{"formula": "TbAgZn", "sg": "Pnma", "xc": "DFT (PBE)", "remark": "4f moments left out", "magnetic moment per atom [μ_B/atom]": 0.0}
{"formula": "Li₁₀Be₂O₇", "sg": "P1", "xc": "DFT (PBE)", "volume [Å^3/atom]": 9}